Calculations on tetragonal CoPt2Ni5 (I4/mmm, #139) with OFR2 yield an electronic DOS in a window of about ±0.2 eV centered on the Fermi energy of 1.135 states/eV per atom, a spin polarisation of the electronic states near the Fermi level of -65.31 % and a largest atomic spin magnetic moment of 1.951 μB.